First-principles data

Sc2AuZn3 (Fmmm), 197Au Mössbauer spectrum by r2SCAN -> Au Mössbauer ΔEQ 3.96 mm/s, principal component of the electric field gradient at the gold site 37.3 ×10²¹ V/m², electric field gradient asymmetry η at the gold nucleus 0.03
LiBaAuS2 (P2/c), 197Au Mössbauer spectrum by r²SCAN+rVV10 -> Au Mössbauer ΔEQ -6.00 mm/s, principal component of the electric field gradient at the gold site -56.4 ×10²¹ V/m², electric field gradient asymmetry η at the gold nucleus 0.16
monoclinic Ni2Cu2AuZn2 (C2/m, #12), 197Au Mössbauer effect by r2SCAN -> Au Mössbauer ΔEQ -1.02 mm/s, principal component of the electric field gradient at the gold site -9.59 ×10²¹ V/m², electric field gradient asymmetry η at the gold nucleus 0.02
monoclinic AuZn5 (Cm, #8), 197Au Mössbauer effect by r2SCAN -> Au Mössbauer ΔEQ 0.58 mm/s, principal component of the electric field gradient at the gold site 5.33 ×10²¹ V/m², electric field gradient asymmetry η at the gold nucleus 0.39
Pd5PtAu2 (Pbam), 197Au Mössbauer spectrum by r2SCAN -> Au Mössbauer ΔEQ 0.08 mm/s, principal component of the electric field gradient at the gold site 0.72 ×10²¹ V/m², electric field gradient asymmetry η at the gold nucleus 0.24
monoclinic Ca2Ir2Ge (C2/c, #15), 193Ir Mössbauer effect by r2SCAN -> Ir Mössbauer ΔEQ -4.16 mm/s, principal component of the electric field gradient at the iridium site -25.6 ×10²¹ V/m², electric field gradient asymmetry η at the iridium nucleus 0.58
monoclinic Au2NpBr6 (C2/c, #15), 197Au Mössbauer effect by r²SCAN+rVV10 -> Au Mössbauer ΔEQ -3.40 mm/s, principal component of the electric field gradient at the gold site -31.4 ×10²¹ V/m², electric field gradient asymmetry η at the gold nucleus 0.37
hexagonal Y3Ir2PtZn3 (P-62m, #189), 193Ir Mössbauer effect by r2SCAN -> Ir Mössbauer ΔEQ 3.65 mm/s, principal component of the electric field gradient at the iridium site 23.6 ×10²¹ V/m², electric field gradient asymmetry η at the iridium nucleus 0.00
orthorhombic Ca2Rh3Ir2B4 (Fmmm, #69), 193Ir Mössbauer effect by r2SCAN -> Ir Mössbauer ΔEQ 2.67 mm/s, principal component of the electric field gradient at the iridium site 17.3 ×10²¹ V/m², electric field gradient asymmetry η at the iridium nucleus 0.14
orthorhombic Mg3Ir2Ga9 (Immm, #71), 193Ir Mössbauer effect by r2SCAN -> Ir Mössbauer ΔEQ 0.85 mm/s, principal component of the electric field gradient at the iridium site 5.09 ×10²¹ V/m², electric field gradient asymmetry η at the iridium nucleus 0.72
hexagonal Zr3IrAl3Si2 (P-62m, #189), 193Ir Mössbauer effect by r2SCAN -> Ir Mössbauer ΔEQ -0.14 mm/s, principal component of the electric field gradient at the iridium site -0.90 ×10²¹ V/m², electric field gradient asymmetry η at the iridium nucleus 0.00
IrCuZn2 (P4/mmm), 193Ir Mössbauer spectrum by r2SCAN -> Ir Mössbauer ΔEQ 1.36 mm/s, principal component of the electric field gradient at the iridium site 8.85 ×10²¹ V/m², electric field gradient asymmetry η at the iridium nucleus 0.00
orthorhombic ZrPdAu2 (Pmmn, #59), 197Au Mössbauer effect by r2SCAN -> Au Mössbauer ΔEQ 0.45 mm/s, principal component of the electric field gradient at the gold site 3.71 ×10²¹ V/m², electric field gradient asymmetry η at the gold nucleus 0.98
rhombohedral IrPd3Ga4 (R3, #146), 193Ir Mössbauer effect by r2SCAN -> Ir Mössbauer ΔEQ 0.23 mm/s, principal component of the electric field gradient at the iridium site 1.48 ×10²¹ V/m², electric field gradient asymmetry η at the iridium nucleus 0.00
Ta5Rh4Ir (P4/mmm), 193Ir Mössbauer spectrum by r2SCAN -> Ir Mössbauer ΔEQ -0.06 mm/s, principal component of the electric field gradient at the iridium site -0.39 ×10²¹ V/m², electric field gradient asymmetry η at the iridium nucleus 0.00
Sr5AuIn4 (P4/mmm), 197Au Mössbauer spectrum by r2SCAN -> Au Mössbauer ΔEQ -0.51 mm/s, principal component of the electric field gradient at the gold site -4.80 ×10²¹ V/m², electric field gradient asymmetry η at the gold nucleus 0.00
orthorhombic Mg6PtAu2 (Immm, #71), 197Au Mössbauer effect by r2SCAN -> Au Mössbauer ΔEQ 0.13 mm/s
orthorhombic Sr2IrSi3 (Fmmm, #69), 193Ir Mössbauer effect by r2SCAN -> Ir Mössbauer ΔEQ 5.00 mm/s, principal component of the electric field gradient at the iridium site 32.4 ×10²¹ V/m², electric field gradient asymmetry η at the iridium nucleus 0.02
rhombohedral PtIrTe6 (R-3, #148), 193Ir Mössbauer effect by r²SCAN+rVV10 -> Ir Mössbauer ΔEQ -0.52 mm/s, principal component of the electric field gradient at the iridium site -3.40 ×10²¹ V/m², electric field gradient asymmetry η at the iridium nucleus 0.00
orthorhombic HfIrCu (Cmcm, #63), 193Ir Mössbauer effect by r2SCAN -> Ir Mössbauer ΔEQ -1.44 mm/s, principal component of the electric field gradient at the iridium site -9.33 ×10²¹ V/m², electric field gradient asymmetry η at the iridium nucleus 0.00
tetragonal Mg5AuZn2 (I4/mcm, #140), 197Au Mössbauer effect by r2SCAN -> Au Mössbauer ΔEQ 0.96 mm/s, principal component of the electric field gradient at the gold site 9.06 ×10²¹ V/m², electric field gradient asymmetry η at the gold nucleus 0.00
tetragonal La2IrPd3Ge4 (P4mm, #99), 193Ir Mössbauer effect by r2SCAN -> Ir Mössbauer ΔEQ 0.20 mm/s, principal component of the electric field gradient at the iridium site 1.30 ×10²¹ V/m², electric field gradient asymmetry η at the iridium nucleus 0.00
hexagonal Mg2IrIn3 (P63/mmc, #194), 193Ir Mössbauer effect by r2SCAN -> Ir Mössbauer ΔEQ -1.21 mm/s, principal component of the electric field gradient at the iridium site -7.86 ×10²¹ V/m², electric field gradient asymmetry η at the iridium nucleus 0.00
orthorhombic Cr3Rh3Ir2 (Immm, #71), 193Ir Mössbauer effect by r2SCAN -> Ir Mössbauer ΔEQ 1.75 mm/s, principal component of the electric field gradient at the iridium site 11.4 ×10²¹ V/m², electric field gradient asymmetry η at the iridium nucleus 0.04
tetragonal NbPdAu (I4mm, #107), 197Au Mössbauer effect by r2SCAN -> Au Mössbauer ΔEQ -0.30 mm/s, principal component of the electric field gradient at the gold site -2.86 ×10²¹ V/m², electric field gradient asymmetry η at the gold nucleus 0.00
La3AuGe2 (Pnma), 197Au Mössbauer spectrum by r2SCAN -> Au Mössbauer ΔEQ 4.01 mm/s, principal component of the electric field gradient at the gold site 37.7 ×10²¹ V/m², electric field gradient asymmetry η at the gold nucleus 0.11
rhombohedral Hf2Fe3Ir (R-3m, #166), 193Ir Mössbauer effect by r2SCAN -> Ir Mössbauer ΔEQ -3.16 mm/s, principal component of the electric field gradient at the iridium site -20.5 ×10²¹ V/m², electric field gradient asymmetry η at the iridium nucleus 0.00
Ca6AuN (C2/m), 197Au Mössbauer spectrum by r²SCAN+rVV10 -> Au Mössbauer ΔEQ 1.18 mm/s, principal component of the electric field gradient at the gold site 10.6 ×10²¹ V/m², electric field gradient asymmetry η at the gold nucleus 0.57
tetragonal FeCo3Ir4 (I4/mmm, #139), 193Ir Mössbauer effect by r2SCAN -> Ir Mössbauer ΔEQ 1.86 mm/s, principal component of the electric field gradient at the iridium site 12.1 ×10²¹ V/m², electric field gradient asymmetry η at the iridium nucleus 0.02
YIrP (P213), 193Ir Mössbauer spectrum by r2SCAN -> Ir Mössbauer ΔEQ 3.90 mm/s, principal component of the electric field gradient at the iridium site 25.3 ×10²¹ V/m², electric field gradient asymmetry η at the iridium nucleus 0.00
orthorhombic Zr2IrCu (Pmc21, #26), 193Ir Mössbauer effect by r2SCAN -> Ir Mössbauer ΔEQ 3.86 mm/s, principal component of the electric field gradient at the iridium site 24.9 ×10²¹ V/m², electric field gradient asymmetry η at the iridium nucleus 0.17
Mg2PtAu (P4/mmm), 197Au Mössbauer spectrum by r2SCAN -> Au Mössbauer ΔEQ 0.54 mm/s, principal component of the electric field gradient at the gold site 5.07 ×10²¹ V/m², electric field gradient asymmetry η at the gold nucleus 0.27